First-principles data

Formula & Functional & Remark & Result \\
\hline
CdP$_2$(100) [Pna2$_1$]/Cu$_2$ZnSnS$_4$(100) [I$\bar{4}$] interface & r2SCAN+rVV10 & - & work per unit area to separate the interface into two free surfaces 0.74 J m⁻²; smallest cross-interface atomic separation 2.14 Å; interfacial dipole energy -0.67 eV \\
P63/mmc BN(0001) on P63mc KSnAs(10-10) & r2SCAN+rVV10 & - & work per unit area to separate the interface into two free surfaces 0.26 J m⁻²; smallest cross-interface atomic separation 3.13 Å; interfacial dipole energy -0.38 eV \\
I-42m Cu2HgSiTe4(001) on R-3m NaYS2(10-14) & r2SCAN+rVV10 & - & work per unit area to separate the interface into two free surfaces 0.48 J m⁻²; smallest cross-interface atomic separation 2.23 Å; interfacial dipole energy 0.65 eV \\
TaNi$_3$(001) [Pmmn]/ZrN(100) [Fm$\bar{3}$m] interface & r2SCAN+rVV10 & - & work per unit area to separate the interface into two free surfaces 2.94 J m⁻²; smallest cross-interface atomic separation 2.01 Å; interfacial contact potential 2.73 eV \\
Cr$_5$B$_3$(101) [I4/mcm]/Pt$_2$B(10$\bar{1}$0) [P6$_3$/mmc] interface & r2SCAN+rVV10 & - & work per unit area to separate the interface into two free surfaces 4.49 J m⁻²; smallest cross-interface atomic separation 1.85 Å; interfacial contact potential -0.95 eV \\
CaMg$_2$N$_2$(0001) [P$\bar{3}$m1]/Ca$_4$As$_2$O(001) [I4/mmm] interface & r2SCAN+rVV10 & - & work per unit area to separate the interface into two free surfaces 0.85 J m⁻²; smallest cross-interface atomic separation 2.42 Å; interfacial dipole energy -0.50 eV \\
TmIn$_3$(111) [Pm$\bar{3}$m]/ZrSe$_2$(0001) [P$\bar{3}$m1] interface & r2SCAN+rVV10 & this method failed a lab check: work of separation & work per unit area to separate the interface into two free surfaces 0.69 J m⁻² \\
Cu$_3$Sn(100) [Pmmn]/Ta$_2$O$_5$(100) [C2/c] interface & r2SCAN+rVV10 & this method failed a lab check: work of separation & work per unit area to separate the interface into two free surfaces 0.84 J m⁻² \\
NbN(100) [Fm$\bar{3}$m]/CuTe(001) [Pmmn] interface & r2SCAN+rVV10 & - & work per unit area to separate the interface into two free surfaces 1.11 J m⁻²; smallest cross-interface atomic separation 2.99 Å; interfacial contact potential -1.63 eV \\
NiAl(110) bonded to SiO$_2$(0001) (quartz structure) & r2SCAN+rVV10 & this method failed its lab check & reversible work per unit area to separate the interface into two free surfaces 0.28 J m⁻²; adhesion energy W$_{ad}$ (capped at twice the metal's surface energy) 0.28 J m⁻²; equilibrium wetting angle θ$_{eq}$ 150 degrees \\
YPd$_3$(111) [Pm$\bar{3}$m]/ZnO$_2$H$_2$(010) [P2$_1$2$_1$2$_1$] interface & r2SCAN+rVV10 & this method failed a lab check: work of separation & work per unit area to separate the interface into two free surfaces 1.65 J m⁻² \\
P63/mmc WB2(0001) on P-6m2 GaSe(0001) & r2SCAN+rVV10 & this method failed a lab check: work of separation & work per unit area to separate the interface into two free surfaces 1.02 J m⁻² \\
Al(111) on MgB-ended MgB2(10−14) (aluminium diboride structure) & r2SCAN+rVV10 & - & reversible work per unit area to separate the interface into two free surfaces 1.93 J m⁻²; adhesion energy W$_{ad}$ (capped at twice the metal's surface energy) 1.93 J m⁻²; interlayer distance at the interface 1.80 Å \\
V$_2$B$_3$(010) [Cmcm]/4H SiC(10$\bar{1}$0) interface & r2SCAN+rVV10 & this method failed a lab check: work of separation & work per unit area to separate the interface into two free surfaces 4.25 J m⁻² \\
InP(111)A [F$\bar{4}$3m]/GaAs(111)B [F$\bar{4}$3m] interface, fit 3 & r2SCAN+rVV10 & - & reversible work per unit area to separate the interface into two free surfaces 2.41 J m⁻²; min. cross-interface atomic distance 2.39 Å; dipole at the interface -0.54 eV \\
Fm-3m Pd(100) on Immm RbO(011) & r2SCAN+rVV10 & this method failed a lab check: work of separation & work per unit area to separate the interface into two free surfaces 0.65 J m⁻² \\
SrIn$_2$P$_2$(0001) [P6$_3$/mmc]/AgInSe$_2$(110) [I$\bar{4}$2d] interface & r2SCAN+rVV10 & - & work per unit area to separate the interface into two free surfaces 1.12 J m⁻²; smallest cross-interface atomic separation 2.59 Å; interfacial dipole energy -0.74 eV \\
Pt(111) bonded to Hf-terminated SrHfO$_3$(101) (orthorhombic perovskite type) & r2SCAN+rVV10 & this method failed a lab check: a work of adhesion's change between two substrates & reversible work per unit area to separate the interface into two free surfaces 1.47 J m⁻²; adhesion energy W$_{ad}$ (capped at twice the metal's surface energy) 1.47 J m⁻²; equilibrium wetting angle θ$_{eq}$ 108 degrees \\
PdTe$_2$(0001) [P$\bar{3}$m1]/TiP$_2$S$_6$(110) [Fdd2] interface & r2SCAN+rVV10 & this method failed a lab check: work of separation & work per unit area to separate the interface into two free surfaces 0.24 J m⁻² \\
Cu(111) bonded to MgSiN$_2$(100) (β-NaFeO2 type) & r2SCAN+rVV10 & this method failed its lab check & reversible work per unit area to separate the interface into two free surfaces 1.79 J m⁻²; adhesion energy W$_{ad}$ (capped at twice the metal's surface energy) 1.79 J m⁻²; equilibrium wetting angle θ$_{eq}$ 92 degrees \\
Ag(111) bonded to BeO(10$\bar{1}$0) (wurtzite type) & r2SCAN+rVV10 & this method failed a lab check: a work of adhesion's change between two substrates & reversible work per unit area to separate the interface into two free surfaces 0.57 J m⁻²; adhesion energy W$_{ad}$ (capped at twice the metal's surface energy) 0.57 J m⁻²; equilibrium wetting angle θ$_{eq}$ 123 degrees \\
Ru(0001) bonded to B-terminated HfB$_2$(0001) (aluminium diboride type) & r2SCAN+rVV10 & - & reversible work per unit area to separate the interface into two free surfaces 5.48 J m⁻²; adhesion energy W$_{ad}$ (capped at twice the metal's surface energy) 5.48 J m⁻²; equilibrium wetting angle θ$_{eq}$ 46 degrees; interlayer distance at the interface 1.86 Å \\
cubic ZrRu (100)/cubic thallium hexachloroplatinate (100) & r2SCAN+rVV10 & this method failed a lab check: work of separation & work per unit area to separate the interface into two free surfaces 0.90 J m⁻² \\
LaSb(100) [Fm$\bar{3}$m]/YPO$_4$(110) [I4$_1$/amd] interface & r2SCAN+rVV10 & this method failed a lab check: work of separation & work per unit area to separate the interface into two free surfaces 0.54 J m⁻² \\